Simulation summary

Fe3Al2Ge (space group P63/mmc), (10-10) surface, 8.4 Å film | HSEsol | calculated energy band gap 0.00 eV
orthorhombic Ti6CO2 (space group Pnnm) | r2SCAN+D3(BJ)-ATM | calculated energy band gap 0.00 eV
monoclinic IrPtNi2Al4 (space group C2/m) | PBEsol | calculated energy band gap 0.00 eV
monoclinic ScInGa2N4 (space group C2/m), (010) surface, 7.8 Å film | HSE03 | calculated energy band gap 0.31 eV
monoclinic aluminum niobate (space group P2/c), (001) surface, 12.2 Å film | HSE06 | calculated energy band gap 4.39 eV
Sr2Ca2Pt2Pd (space group R3m) | HISS+SOC | calculated energy band gap 0.00 eV
MoW3Cr2Pd2N2 (space group Fmmm) | r2SCAN | calculated energy band gap 0.00 eV
orthorhombic Ge3Sn2C3 (space group Fmm2) | HSE06 | calculated energy band gap 0.48 eV
orthorhombic CaNiAl (space group Pbcm), (010) surface, 3.7 Å film | HSE06 | calculated energy band gap 0.00 eV
Be3HgTe4 (space group P-43m) | LMBJ | calculated energy band gap 1.44 eV
monoclinic Ta2Nb9 (space group C2/m) | HSE06 | calculated energy band gap 0.00 eV
AuAg2In4 (space group P-1) | HSE06 | calculated energy band gap 0.00 eV
monoclinic Mg2SnGe3O6 (space group Cm) | r2SCANh | calculated energy band gap 2.66 eV
PdAl4Si (space group R-3m), (11-20) surface, 4.2 Å film | PBEsol | calculated energy band gap 0.00 eV
tetragonal Ti12CuNi3 (space group I4/mmm) | PBEsol+DMFT | calculated energy band gap 0.00 eV
rhombohedral Au4Zn (space group R-3m), (10-11) surface, 5.0 Å film | PBEsol | calculated energy band gap 0.00 eV
tetragonal La2AsN (space group P4/mmm) | r2SCAN (remark: doubtful: the gap is so narrow that the bands may be crossed or inverted) | calculated energy band gap 0.02 eV
monoclinic BaTeS (space group P2_1/m) | rev-vdW-DF2 | calculated energy band gap 0.00 eV
orthorhombic Hf2ZrCN2 (space group Immm), (010) surface, 11.4 Å film | r2SCAN+SOC | calculated energy band gap 0.00 eV
orthorhombic Nb5CoRu5Pt (space group Imm2) | HISS | calculated energy band gap 0.00 eV
monoclinic Zr3Se4Te2 (space group C2/m), two-dimensional structure, 2 layers | MS1 (remark: doubtful: the gap is so narrow that the bands may be crossed or inverted) | calculated energy band gap 0.08 eV
tetragonal CoPt4Ni4 (space group I4/mmm) | HSE06 | calculated energy band gap 0.00 eV
tetragonal MnCoGa (space group I4mm), (110) surface, 6.3 Å film | HSEsol | calculated energy band gap 0.00 eV
monoclinic K2ScInO4 (space group P2/m) | HSE06 | calculated energy band gap 4.48 eV